Computed values

| crystal | symmetry | system | functional | result |
|---|---|---|---|---|
| intermetallic Sc2Ir3Ga | Cmmm | - | r2SCAN meta-GGA | mean atomic volume 15.6 Å3/atom |
| Mg2RhTe3 (magnesium rhodium telluride) | P63/mmc | - | r2SCAN meta-GGA | K0 64 GPa |
| cesium magnesium triiodide | P63/mmc | - | r2SCAN+rVV10 | formation energy from the elements -1.48 eV per atom |
| intermetallic La3Mg3Ni2Al (10-10) | P-62m | without spin polarization | GGA-PBEsol | surface energy σ 0.98 J m-2 |
| CsGa(SeO4)2 | R-3 | - | r2SCAN+rVV10 | theoretical density 4.33 g/cm3; E_hull (compound itself excluded from the hull) -47 meV/atom; cohesive energy 3.96 eV per atom |
| La3GaSe6 (lanthanum gallium selenide) | Cmc21 | (221)-oriented surface | r2SCAN+rVV10 | surface energy σ 0.61 J m-2 |
| HfTa2B2C2 | P63/mmc | - | r2SCAN meta-GGA | net spin moment 0.00 μ_B/atom |
| HfZr3Fe4Ge2Si2 | Pmm2 | - | r2SCAN meta-GGA | K0 146 GPa |
| (As2H4)(H2S)6(As4S4)4 | P-1 | - | r2SCAN meta-GGA | optical dielectric constant calculated with r2SCAN 4.53 |
| LiTa2B6 | P6/mmm | (10-10) surface | r2SCAN meta-GGA | surface energy σ 2.78 J m-2 |
| needle-like strontium hafnium selenide | Pnma | - | r2SCAN meta-GGA | theoretical density 6.32 g/cm3; E_hull (compound itself excluded from the hull) 33 meV/atom; cohesive energy 5.00 eV per atom |
| Zn5Ni24VO30 (zinc nickel vanadium oxide) | C2/m | (111)-oriented surface | r2SCAN+U | surface energy σ 1.46 J m-2 |
| Mg4Co2Rh5As3P3 | P4/mmm | - | r2SCAN meta-GGA | theoretical density 7.11 g/cm3; E_hull (compound itself excluded from the hull) 70 meV/atom; cohesive energy 4.33 eV per atom; DOS(EF) 0.28 per eV per atom |
| BaLa2AlO4N | I4/mcm | - | r2SCAN meta-GGA | mean atomic volume 15.4 Å3/atom |
| Hf4NiAg2Te (hafnium nickel silver telluride) | Cmcm | - | r2SCAN meta-GGA | mean atomic volume 20.3 Å3/atom |
| Zn3SeO6 | R-3 | - | r2SCAN+rVV10 | net spin moment 0.00 μ_B/atom |